Calculated properties

The reaction [C2H3O2]* + Ru(tmm)(CO)3 → [C2H3O2]Ru(tmm)(CO)2* + CO (Ru(tmm)(CO)3 = tricarbonyl(trimethylenemethane)ruthenium) at a full inhibitor layer of acetic acid (bound by AcOH + OH* → C2H3O2* + H2O; 3.8 per nm²), less one molecule per cell, on disordered RuO2 layer on Ru(0001), with 3.8 OH per nm² (a model of ruthenium's native oxide) (1.57 nm² cell) was studied in optB88-vdW//r²SCAN+rVV10 (remark: not checked against measurements; an unconfirmed saddle; its electronic state is in doubt; one patch of a glass that a learned potential made; the reference layer relaxed to a lower form), where its transition-state level, with the zero of energy at the separated reactants equals 1.24 eV and its activation barrier from the adsorbed state equals 2.18 eV.
The reaction [O]* + HfCp(NMe2)3 → NMe2* + [O]Hf(C5H5)(NMe2)2 (HfCp(NMe2)3 = (cyclopentadienyl)tris(dimethylamido)hafnium) at a full inhibitor layer of butanoic acid (bound by nPrCOOH → C4H7O* + O* + ½ H2; 4.0 per nm²) on W(110) (clean surface) (cell footprint 1.48 nm²) was studied in r²SCAN+rVV10 (remark: not checked against measurements; from a constrained structure, not a true saddle), where its transition-state level, with the zero of energy at the separated reactants equals 3.00 eV and its activation barrier from the adsorbed state equals 4.03 eV.
Within optB88-vdW//r²SCAN+rVV10, the reaction Ru(dmbd)(CO)3 → Ru(dmbd)(CO)2* + CO* (Ru(dmbd)(CO)3 = tricarbonyl(2,3-dimethylbutadiene)ruthenium) at a full inhibitor layer of aniline (bound by aniline → C6H6N* + ½ H2; 4.5 per nm²), less one molecule per cell, on bare TiN(100) (1.78 nm² cell) (remark: not checked against measurements) is found to have a transition-state level, with the zero of energy at the separated reactants of 0.46 eV, an activation barrier from the adsorbed state of 1.14 eV, a shift of the transition-state energy by the inhibitor, inhibited less uninhibited surface, each at its best site of 1.30 eV and a reaction energy from the separated reactants to the adsorbed products of 0.41 eV.
Within r²SCAN+rVV10, the reaction [C5H14NSi]* + Ru(EtCp)2 → EtCp* + [C5H14NSi]Ru(EtCp)* (Ru(EtCp)2 = bis(ethylcyclopentadienyl)ruthenium) at a full inhibitor layer of (dimethylamino)trimethylsilane (bound by SiMe3(NMe2) → SiC5H14N* + ½ H2; 2.0 per nm²) on Mo(110) (clean surface) (cell footprint 1.54 nm²) (remark: not checked against measurements; from a constrained structure, not a true saddle) is found to have a transition-state level, with the zero of energy at the separated reactants of 3.69 eV and an activation barrier from the adsorbed state of 4.47 eV.
The reaction C4H7O* + H2 → butanal + H* at a full inhibitor layer of butanal (bound by butanal → C4H7O* + ½ H2; 3.8 per nm²) on bare Ru(0001) (1.57 nm² cell) was studied in optB88-vdW//r²SCAN+rVV10 (remark: r2SCAN+rVV10 missed its lab check on layers' densities and losses), where its transition-state level, with the zero of energy at the separated reactants equals -0.04 eV, its largest barrier from a minimum on the path itself equals 0.35 eV, its reaction energy from the separated reactants to the adsorbed products equals -0.17 eV, its ΔEr for non-interacting reactants going to non-interacting products equals 0.80 eV, its overall energy change from isolated reactants to isolated products (with annealing of the surface) equals 0.65 eV and its E_des of the gaseous product equals 0.96 eV.
Within optB88-vdW//r²SCAN+rVV10, the reaction MoCl5 → MoCl4* + Cl* at a full inhibitor layer of (dimethylamino)trimethylsilane (bound by SiMe3(NMe2) + H* → SiC3H9* + C2H7N; 2.5 per nm²), less one molecule per cell, on amorphous HfO₂ with 6.7 OH/nm² (cell footprint 1.19 nm²) (remark: not checked against measurements; one patch of a glass that a learned potential made) is found to have a transition-state level, with the zero of energy at the separated reactants of -0.50 eV, an activation barrier from the adsorbed state of 1.59 eV, a shift of the transition-state energy by the inhibitor, inhibited less uninhibited surface, each at its best site of 1.86 eV and a reaction energy from the separated reactants to the adsorbed products of -1.13 eV.
The reaction [CH3O3S]* + Ru(EtCp)2 → EtCp* + [CH3O3S]Ru(EtCp) (Ru(EtCp)2 = bis(ethylcyclopentadienyl)ruthenium) at a full inhibitor layer of methanesulfonic acid (bound by MeSO3H + OH* → CH3SO3* + H2O; 3.4 per nm²) on amorphous SiO₂ with 4.1 OH/nm² (cell footprint 1.45 nm²) was studied in r²SCAN+rVV10 (remark: not checked against measurements; from a constrained structure, not a true saddle; one patch of a glass that a learned potential made; the constraint may raise the top; the slab has a lower form), where its transition-state level, with the zero of energy at the separated reactants equals 2.92 eV and its activation barrier from the adsorbed state equals 3.70 eV.
Within PBE0-D3(BJ) on r²SCAN+rVV10 geometries, the reaction Ti-O + NH3 → Ti-NH2 + H-O of one molecule with one Ti-O bond in amorphous TiO₂ network (attack on Ti bonded to 5 O, cleaving one typical 1.82 Å bond to O that bridges 2 Ti at 146°) (remark: barely checked against measurements; a learned potential made the glass; other bonds change too; probably about 0.2 eV too low, to judge by coupled cluster on molecules; the search is unsure in glasses with a metal; the attacked bond doesn't fully break) is found to have a relative TS energy ΔETS (w.r.t. the gas-phase reactant and guest-free glass) of 2.12 eV and an ETS − E(lowest state of the molecule beside the bond) of 1.00 eV.
Within rev-vdW-DF2//r²SCAN+rVV10, the reaction [C5H7O2]* + MoOF4 → F* + [C5H7O2]MoOF3* at a full inhibitor layer of acetylacetone (enol) (bound by Hacac + OH* → C5H7O2* + H2O; 3.6 per nm²), less one molecule per cell, on amorphous Al₂O₃ with 7.2 OH/nm² (cell footprint 1.11 nm²) (remark: not checked against measurements; one patch of a glass that a learned potential made; the slab has a lower form) is found to have a transition-state level, with the zero of energy at the separated reactants of 0.80 eV, an activation barrier from the adsorbed state of 1.78 eV and a reaction energy from the separated reactants to the adsorbed products of 0.21 eV.
Within r²SCAN on r²SCAN+rVV10 geometries, the reaction P-O + H2 → P-H + H-O of one molecule with one P-O bond in phosphosilicate glass with one P to eight Si (modelled as Si32P4O74) (mean over 3 typical bonds) (remark: barely checked against measurements; the glass is a bond-switching model; probably about 0.2 eV too low, to judge by coupled cluster on molecules; the H passes by way of another atom; at some sites a higher saddle may lie on the way) is found to have a relative TS energy ΔETS (w.r.t. the gas-phase reactant and guest-free glass) of 2.41 eV and an ETS − E(lowest state of the molecule beside the bond) of 2.33 eV.
Within ωB97M-V//r²SCAN+rVV10, the reaction [C5H7O2]* + HfCl4 → Cl* + [C5H7O2]HfCl3 at a full inhibitor layer of acetylacetone (enol) (bound by Hacac + NH2* → C5H7O2* + NH3; 3.4 per nm²), less one molecule per cell, on amorphous Si3N4 with 4.3 NH2 and 4.3 NH per nm² (1.16 nm² cell) (remark: not checked against measurements; an unconfirmed saddle; its edge-sharing tetrahedra may be unusually reactive; one patch of a glass that a learned potential made; the slab has a lower form) is found to have a transition-state level, with the zero of energy at the separated reactants of 0.40 eV and an activation barrier from the adsorbed state of 1.96 eV.
The reaction [C5H7O2]* + MoO2Cl2 → Cl* + [C5H7O2]MoO2Cl* at a full inhibitor layer of acetylacetone (enol) (bound by Hacac + OH* → C5H7O2* + H2O; 3.0 per nm²), less one molecule per cell, on hydroxylated monoclinic ZrO2(-111), with 4.5 bridging OH per nm² (1.33 nm² cell) was studied in r²SCAN+rVV10 (remark: not checked against measurements; the reference layer relaxed to a lower form), where its transition-state level, with the zero of energy at the separated reactants equals -0.26 eV, its activation barrier from the adsorbed state equals 1.13 eV and its reaction energy from the separated reactants to the adsorbed products equals -0.69 eV.